Simulation summary

[RPBE//r2SCAN+rVV10] hydroxylated α-cristobalite SiO2(101) (4.9 OH/nm², single silanols), etch step (*O)3Si(CH3) + HCl(g) → (*O)3SiCl + CH4(g) (HCl replacing CH3), 1.63 nm² cell (remark: r2SCAN+rVV10 missed its lab check on barriers): reaction barrier measured from the adsorbed initial state = 2.17 eV, E(TS) − E(separated reactants) = 2.10 eV, reverse barrier height measured from the adsorbed product state = 2.88 eV